| formula | space group | theory | share of the positive part of the expansion at 300 K that modes with a negative Grüneisen parameter cancel, by r2SCAN [%] | mean linear thermal expansion at 300 K in the full quasi-harmonic approximation by r2SCAN [10⁻⁶/K] | thermal pressure coefficient with every mode excited by r2SCAN [MPa/K] |
|---|---|---|---|---|---|
| holmium thulium sulfide HoTm6S8 | Fm-3m, cubic | DFT (r2SCAN) | 0.00 | 10.7 | 3.02 |